DFT results

## tetragonal CaAu₈ in I4/mmm, tetragonal
r2SCAN meta-GGA results
colour CIELAB (L*): 86
colour CIELAB (a*): 0.00
colour CIELAB (b*): 22
colour CIELAB (C*): 22